According to DFT (PBEsol), Ag<sub>4</sub>Au<sub>2</sub>TaNbSe<sub>8</sub> (space group No. 115) has a m<sub>e</sub>* of 0.34 m0.
According to EV93, Sb<sub>4</sub>SSe<sub>3</sub>Te<sub>2</sub> (space group No. 160) has a m<sub>e</sub>* of 0.22 m0.
At the r2SCAN meta-GGA level, Sr4CdS5 (space group I4/mmm) shows a m<sub>e</sub>* of 0.37 m0.
At the r2SCAN meta-GGA level, CaRhO6I (space group P312) shows a m<sub>e</sub>* of 0.94 m0.
According to r2SCAN+D3(BJ), HfSnSSe<sub>3</sub> (space group No. 156) has a m<sub>e</sub>* of 0.41 m0.
According to HSE06 hybrid DFT, Ga<sub>2</sub>Al<sub>2</sub>As<sub>3</sub>Sb (space group No. 160) has a m<sub>e</sub>* of 0.10 m0.
According to r2SCAN meta-GGA, Ca3TaN3 (space group Cmcm) has a m<sub>e</sub>* of 0.41 m0.
According to DFT (PBEsol), NaSrBi (space group No. 216) has a m<sub>e</sub>* of 0.11 m0.
At the LDA+SOC level, KLiGeCl<sub>6</sub> (space group No. 216) shows a m<sub>e</sub>* of 0.36 m0.
At the r2SCAN meta-GGA level, ZnScGaSeS<sub>2</sub>Te (space group No. 1) shows a m<sub>e</sub>* of 0.91 m0.
At the HSE12 level, Cd4SSeTe2 (space group P3m1) shows a m<sub>e</sub>* of 0.13 m0.
At the r2SCAN meta-GGA level, MgZn<sub>3</sub>TeS<sub>2</sub>Se (space group No. 38) shows a m<sub>e</sub>* of 0.17 m0.
According to DFT (PBEsol), PbCd<sub>3</sub>Se<sub>2</sub>S<sub>2</sub> (space group No. 5) (remark: doubtful) has a m<sub>e</sub>* of 0.58 m0.
At the LAK level, LiAgAlGaS4 (space group I-4) shows a m<sub>e</sub>* of 0.33 m0.
According to HISS, Cs<sub>2</sub>CaMgAs<sub>2</sub> (space group No. 115) has a m<sub>e</sub>* of 0.21 m0.
At the MVS level, Mg2HgO3 (space group C2/c) shows a m<sub>e</sub>* of 0.25 m0.
According to PBEsol+D3(BJ), Cs<sub>3</sub>RbAu<sub>2</sub>As<sub>2</sub> (space group No. 6) has a m<sub>e</sub>* of 0.26 m0.
According to HLE17, Al4NP3 (space group Amm2) has a m<sub>e</sub>* of 0.23 m0.
At the r2SCAN meta-GGA level, RbGeSbBr<sub>6</sub> (space group No. 149) shows a m<sub>e</sub>* of 0.68 m0.
According to HISS, Hf<sub>2</sub>HgI<sub>2</sub>Br<sub>2</sub> (space group No. 12) (remark: doubtful) has a m<sub>e</sub>* of 0.56 m0.
At the r2SCAN+D3(BJ) level, Zn<sub>6</sub>TiO<sub>8</sub> (space group No. 225) shows a m<sub>e</sub>* of 0.27 m0.
At the rVV10 level, LaYO<sub>2</sub>BrI (space group No. 44) shows a m<sub>e</sub>* of 0.69 m0.
At the HSE06 hybrid DFT level, KMg<sub>2</sub>BO<sub>3</sub>Br<sub>2</sub> (space group No. 155) shows a m<sub>e</sub>* of 0.45 m0.
According to HISS, KAuO (space group No. 139) has a m<sub>e</sub>* of 0.55 m0.